First-principles data

indium phosphide (InP), Si_In-Mg_In, in the q = 0 charge state by r2SCAN -> q_Bader(P) for one atom 1.3 Å from the defect center -1.23 e, average partial charge from Bader analysis of 2 phosphorus atoms 3.1 Å away from the defect center -1.02 e, average partial charge from Bader analysis of 2 phosphorus atoms 3.3 Å away from the defect center -1.05 e, average partial charge from Bader analysis of 4 indium atoms 3.5 Å away from the defect center 0.82 e, q_Bader(P) for one atom 4.2 Å from the defect center -1.03 e, q_Bader(P) for one atom 4.4 Å from the defect center -1.05 e
titanium monosilicide (TiSi) (Pnma, orthorhombic), P_i migration, highest TS for [010] diffusion, P coordination: 2 Ti + 2 Si by r2SCAN -> P Bader charge -1.54 e, Bader atomic volume of phosphorus 18.0 Å3